Computed values

MACE-MPA-0 (machine-learned potential) gives Pd₂Ni₂SiGe₃ in Pm a shear modulus (Hill average) of 51.72 GPa and a Young's modulus (Hill average) of 136.4 GPa.
LDA gives B20 NiSi (under biaxial strain of +2% in the (001) plane, other dimensions fixed) a density of states within about 0.2 eV of the Fermi level of 0.336 states/eV per atom, an energy relative to the unstrained cell of 11.04 meV/atom and a mean in-plane stress, positive in tension of 7.839 GPa.
PET-OMat-S (machine-learned potential) gives Mn₂Fe₅Pt in Amm2 a bulk modulus of 177 GPa.
SevenNet-0 (machine-learned potential) predicts that GeSc₂Se₂Te₂ in Pmm2 (under biaxial strain of +1.5% in the (010) plane, other dimensions fixed) has an energy relative to the unstrained cell of 3.822 meV/atom and a mean in-plane stress, positive in tension of 1.403 GPa.
PET-MAD-S 1.6 (machine-learned potential) predicts that GeSi4C5 in P3m1 (remark: without LO-TO splitting) has a highest zone-center phonon of 905 cm-1.
PET-MAD-S 1.6 (machine-learned potential) gives ScGaN2 in R-3m (+1% biaxial strain in the (0001) plane) an energy relative to the unstrained cell of 3.402 meV/atom and a mean in-plane stress, positive in tension of 5.187 GPa.
HSE06@PBE predicts that ordered Ga₀.₅Al₀.₅N in R3m (pressurized to 0.5 GPa) has a calculated smallest direct gap of 3.811 eV.
GGA-PBE gives YIn₄N₅ in R-3m (remark: doubtful: the gap is so narrow that the bands may be inverted) a hole mass (harmonic mean over directions) of 0.565 m_e.
GGA-PBEsol gives In₃GaN₂As₂ in P-4m2 ((100) biaxial strain, ε = +2%) a density of states within about 0.4 eV of the Fermi level of 0.190 states/eV per atom, an energy relative to the unstrained cell of 3.629 meV/atom and a mean in-plane stress, positive in tension of 1.872 GPa.
PBE+U predicts that FeNi₃Ge₂O₈ in P2₁/c has a formation energy of -1.68 eV/atom.
r²SCAN predicts that TaWN₂ in P3m1 has a volume of 10.4 Å³/atom.
PET-MAD-S 1.6 (machine-learned potential) predicts that ordered Ba₀.₅Sr₀.₅Pt₅ in P6/mmm (under biaxial strain of +2% in the (0001) plane, other dimensions fixed) has an energy relative to the unstrained cell of 14.26 meV/atom and a mean in-plane stress, positive in tension of 5.698 GPa.
LDA gives BaCaPd₄As₄ in I4/mmm (remark: doubtful: it includes the strain energy of another functional's geometry) a formation energy of -0.71 eV/atom.
GGA-PBE predicts that a two-dimensional structure of PtSe₂ (strained +2.4% along both in-plane axes) has an ionization potential of 5.66 eV.
GGA-PBEsol gives ordered CdTe₀.₅Se₀.₅ in P-4m2 (under biaxial strain of -3.6% in the (110) plane, other dimensions fixed) an electron effective mass of 0.06 m_e.
rSCAN predicts that TaVN2 in Amm2 (remark: doubtful: it includes the strain energy of another functional's geometry) has a formation energy of -1.32 eV/atom.
r²SCAN gives W₅MoN₆ in Imm2 a density of states within about 0.4 eV of the Fermi level of 0.383 states/eV per atom.
WC predicts that In₅ScN₆ in P31m has a volume of 15.6 Å³/atom.
GGA-PBEsol gives orthorhombic Ca2Si in Pnma (remark: doubtful: the gap is so narrow that the bands may be crossed or inverted) a calculated smallest direct gap of 0.144 eV. As measured, it has a band gap of 0.9 eV (298 K, from conductivity slope or optical absorption edge, not stated which).
GGA-PBE predicts that MoRu₁₁ in R32 (-1% [1-100] uniaxial strain) has a lattice constant c of 25.91 Å, a density of 12.08 g/cm³, a mean distance to the nearest neighbour of 2.651 Å, a shortest distance from Ru to its first shell of neighbours of 2.641 Å, a longest distance from Ru to its first shell of neighbours of 2.734 Å and a mean transverse strain of 0.237 %.
optB88-vdW gives Nb3AlC2 in P63/mmc (+2% biaxial strain in the (0001) plane, other dimensions held) a calculated band gap of 0.00 eV.
GGA-PBE predicts that NbZr₂Mo₃N₆ in P3m1 (remark: doubtful) has a largest spin moment on one atom of 0.325 μB.
SCAN gives L21 ZrCu₂Al a formation energy of -0.46 eV/atom.
PBE+D3(BJ) predicts that AuBiAsBr in R3m (+1.6% uniaxial strain along [1-100]) has a density of states within about 0.2 eV of the Fermi level of 0.126 states/eV per atom, an energy relative to the unstrained cell of 0.841 meV/atom and a uniaxial stress, positive in tension of 0.547 GPa.